Calculated properties

At the r²SCAN+U level, a (102) slab of Al$_2$Cu$_2$O$_5$ [Pna2$_1$] (remark: may be polar) shows a γ$_{surf}$ of 1.44 J m-2.
At the GGA-PBEsol level, BCaIr [P4$_2$/mmc] shows a bulk elastic modulus of 101 GPa.
According to r²SCAN+rVV10, Ga$_5$In$_7$S$_{18}$ [Cm] has a ΔE$_f$ of -0.79 eV/atom.
According to r²SCAN, a (101) slab of AsPd$_6$Si [Pmc2$_1$] has a γ$_{surf}$ of 1.32 J m-2.
According to r²SCAN+rVV10, CsGa$_4$Ge$_2$Ir [P4/mmm] has a ρ of 6.87 g/cm^3, an E$_{hull}$ (compound itself excluded from the hull) of 97 meV/atom, a cohesive energy per atom of 3.79 eV/atom and a total DOS at the Fermi energy of 0.40 per eV per atom.
At the r²SCAN level, Rh$_2$SiY [P6$_3$/mmc] shows a calculated E$_g$ of 0.00 eV.
At the rev-vdW-DF2 level, BiSe$_6$Sn$_5$ [Amm2] shows a ρ of 6.54 g/cm^3, an E$_{hull}$ (compound itself excluded from the hull) of 40 meV/atom and a total DOS at the Fermi energy of 0.29 per eV per atom.
According to r²SCAN+rVV10, Tl2CaTe2 [R-3m] has a volume per atom of 34.2 A^3/atom.
At the r²SCAN level, the (001) surface of LuY9Co8Al6 [Pm] shows a γ$_{surf}$ of 1.15 J m-2.
At the r²SCAN level, LuPdIn [P-62m] shows a bulk elastic modulus of 101 GPa.
At the r²SCAN level, Au$_5$Li$_3$ [Cmmm] shows a magnetic moment of 0.00 μ_B/atom.
At the r²SCAN level, a (10$\bar{1}$2) slab of Ba$_8$Ca$_2$O$_{25}$V$_6$ [P3] shows a γ$_{surf}$ of 0.68 J m-2.